First-principles data

At the PET-OMAD-S (machine-learned potential) level, a neutral P-on-Pt antisite in BaPt2P2 (I4/mmm) (25-atom cell, from the pure elements) shows a formation enthalpy of 0.46 eV. According to BEEF-vdW, a neutral vacancy on the nickel sublattice (VNi) in NiCN$_{2}$ (Cmcm) (32-site supercell, all Δμ = 0 relative to the elemental phases) (remark: doubtful: it includes the strain energy of another functional's geometry) has a formation enthalpy of 1.13 eV. According to PET-MAD-S 1.6 (machine-learned potential), a neutral yttrium antisite on the aluminum site (YAl) in AlPd$_{2}$Y (P6$_{3}$/mmc) (32-site supercell, all Δμ = 0 relative to the elemental phases) has a formation enthalpy of 0.88 eV. According to HSE06, a neutral vacancy on the scandium sublattice (VSc) (4-fold site) in InSc$_{2}$N (Cmcm) (32-site supercell, all Δμ = 0 relative to the elemental phases) (remark: doubtful: it includes the strain energy of another functional's geometry) has a formation enthalpy of 3.04 eV. According to PBEsol, a neutral interstitial carbon atom (C$_\text{i}$) in ZnRh$_{3}$ (P6$_{3}$/mmc) (supercell of 24 atoms, under rhodium-rich conditions) has a formation enthalpy of 0.14 eV. At the PET-OMat-S (machine-learned potential) level, a neutral vacancy on the nickel sublattice (VNi) in CuNiSr$_{2}$Sb$_{2}$ (P$\bar{6}$m2) (24-site supercell, all Δμ = 0 relative to the elemental phases) shows a formation enthalpy of 0.12 eV. According to vdW-DF-cx, a neutral vacancy on the manganese sublattice (VMn) in FeCr$_{3}$Mn$_{2}$O$_{8}$ (R$\bar{3}$m) (28-site supercell, all Δμ = 0 relative to the elemental phases) (remark: doubtful: it includes the strain energy of another functional's geometry) has a formation enthalpy of 2.52 eV. At the r²SCAN level, the neutral tellurium self-interstitial (Te$_\text{i}$) in InMnAgTe$_{3}$ (P1) (36-site supercell, all Δμ = 0 relative to the elemental phases) shows a formation enthalpy of 1.53 eV. According to r²SCAN, a neutral interstitial boron atom (B$_\text{i}$) in Ti$_{3}$Te (Pm$\bar{3}$n) (supercell of 32 atoms, under titanium-rich conditions) has a formation enthalpy of 1.77 eV. At the HSE06 level, a neutral vacancy on the zinc sublattice (VZn) (10-fold site) in Zn$_{5}$PdSc$_{2}$ (P2$_{1}$/m) (32-site supercell, all Δμ = 0 relative to the elemental phases) (remark: doubtful: it includes the strain energy of another functional's geometry) shows a formation enthalpy of 0.37 eV. According to PBEsol, a neutral molybdenum antisite on the palladium site (MoPd) in PdMo$_{2}$Hf$_{3}$ (Cmmm) (24-site supercell, all Δμ = 0 relative to the elemental phases) has a formation enthalpy of 1.80 eV. At the BEEF-vdW level, a neutral vacancy on the tin sublattice (VSn) in SnCsSb (C2/m) (36-site supercell, all Δμ = 0 relative to the elemental phases) (remark: doubtful: it includes the strain energy of another functional's geometry) shows a formation enthalpy of 0.78 eV.